Computed values

formula	system	method	result
gaseous AlCl2(NH3)	name: amminedichloroaluminium	ωB97X-D3(BJ)	r(Al-Cl) (center to ligand) 2.144 Å; Al–N interatomic distance 2.047 Å; θ(Cl–Al–Cl) 114 °; ∠Cl–Al–N 96 °
gaseous AlCl2(OSiH3)	name: dichloro(siloxo)aluminium	ωB97X-D3(BJ)	r(Al-Cl) (center to ligand) 2.070 Å; Al–O interatomic distance 1.663 Å; θ(Cl–Al–Cl) 119 °; ∠Cl–Al–O 120 °
product-side complex on the gas-phase ligand-exchange pathway from RhCl(PF3)2 + AlI3 to RhI(PF3)2 + AlClI2	spin multiplicity 1	ωB97X-D3(BJ)	r_Al–Cl (bond formed during the reaction) 2.10 Å; Mayer bond order of the new Al–Cl bond made by the reaction 1.15
reaction intermediate of AlCl3 + AlH3 → AlHCl2 + AlH2Cl (ligand exchange, gas phase)	singlet state, old and new bonds both present	ωB97X-D3(BJ)	scissile Al–Cl bond distance 2.24 Å; MBO(Al–Cl) for the bond broken during the reaction 0.72; scissile Al–H bond distance 1.73 Å; MBO(Al–H) for the bond broken during the reaction 0.44; r_Al–H (bond formed during the reaction) 1.69 Å; Mayer bond order of the new Al–H bond made by the reaction 0.50